DFT results

Within r2SCAN+rVV10//rev-vdW-DF2, adsorbed MoO₂F on Mo(321) (remark: the same calculation in rev-vdW-DF2 missed its lab check on binding energies) is found to have a harmonic free energy of adsorption at 10 Pa (200 °C) of -5.19 eV, a harmonic free energy of adsorption at 10 Pa (300 °C) of -4.89 eV and a harmonic free energy of adsorption at 10 Pa (400 °C) of -4.60 eV.